Simulation summary

When a substitutional As impurity at the O site (As_O) (site 3 of 4) in CaGa4O7 (#15) (1 out of 14) is calculated with MVS, the net spin magnetic moment per cell is 0.999 μB and the largest on-site spin moment is 0.387 μB.

We ran HSE06 on the neutral Pb self-interstitial (Pb_i) in Ba3Ti2PbO9 (#38) (supercell of 30 atoms) (remark: doubtful) and found that its net spin magnetic moment per cell is 0.500 μB and its largest on-site spin moment is 0.078 μB.